Calculated properties

DFT (PBEsol) run on CoC4N2H4Cl2, point defect N_C^{0} in a sheet, 26-atom cell (remark: doubtful) finished: CBM depth below vacuum = 4.08 eV
HSE06 hybrid DFT run on Zn11Ca (I41/amd), point defect Al_Zn (site 3 of 3), 1 in 22 finished: D(E) averaged from about 0.4 eV below to about 0.4 eV above EF = 0.183 states/eV per atom
DFT (PBEsol) run on AgCa2O6I (R3), point defect Pt_Ag, 1 in 4 finished: net spin magnetisation per cell = 1 Bohr magnetons, highest spin magnetic moment among all atomic sites = 0.577 Bohr magnetons
DFT (PBEsol) run on CsRb3Au4 (R-3m), (10-10) surface, 8.3 Å film finished: CBM depth below vacuum = 2.48 eV
r2SCAN meta-GGA run on La12AsPS10 (C2/m) finished: D(E) averaged from about 0.4 eV below to about 0.4 eV above EF = 0.481 states/eV per atom, energy of mixing ΔE_mix (reference states: La6PS5 and La6AsS5, both in space group C2/m) = 0.186 meV per atom
BLYP+D3(BJ) run on Cs2NH5 (010) surface (Cm), 8.8 Å film (remark: doubtful) finished: calculated minimum direct band gap = 3.289 eV
HSE06 hybrid DFT run on Sn2Ge2TeSe3 (Cm) finished: calculated electronic band gap = 0.53 eV
r2SCAN+rVV10 run on MoCs2OBr5 (I4mm), point defect N_O, 1 in 4 finished: substitution energy E_sub = 3.25 eV
HISS run on Sb4STe5, point defect v_Sb^{0} (site 3 of 4) in a sheet, 20-atom cell (remark: doubtful) finished: work function φ = 5.55 eV
HSE06 hybrid DFT run on Zn3CdSe2Te2 (11-20) surface (P3m1), 10.5 Å film finished: mean distance to the closest neighbouring atom = 2.516 Å, slab thickness d between the centres of the outermost atoms = 9.592 Å, shortest interatomic distance = 2.380 Å
rev-vdW-DF2 run on BiSbTe3 (P21/m), two-dimensional (2D) nanosheet, 1 layer finished: cleavage energy Ecl = 0.31 J/m^2
BEEF-vdW run on weberite-type InAg2MgF7, point defect Hg_In, 1 in 4 finished: net spin magnetisation per cell = 0.999 Bohr magnetons, highest spin magnetic moment among all atomic sites = 0.322 Bohr magnetons